compound	symmetry	method	result
SnPdY2	Amm2	r²SCAN	400–700 nm absorption cross section per volume of a sphere in water in the small-particle limit 21 μm²/μm³; 700–1350 nm absorption cross section per volume of a sphere in water in the small-particle limit 6.5 μm²/μm³
RaYCuFeO5	P4mm	r2SCAN+U	average net Bader charge per Ra atom 1.61 e; average net Bader charge per Y atom 2.25 e; average net Bader charge per Cu atom 1.08 e; average net Bader charge per Fe atom 1.79 e; average net Bader charge per O atom -1.35 e